[r²SCAN] orthorhombic Fe₂CoPd₃ (Cmmm, No. 65): mean interband ε2 from 800 to 2500 nm = 29
[r²SCAN] rhombohedral Sc₄AgZnAl₂ (R3̄m, No. 166): mean interband ε2 from 800 to 2500 nm = 22